First-principles data

Task: estimate the GGA-PBEsol result for KMo3Te3 (P63/m).
Answer: bulk modulus 31 GPa

Task: estimate the HSE03 result for the (100) surface of Rh3Cu (I4/mmm) (7.5 Å film).
Answer: work function 5.07 eV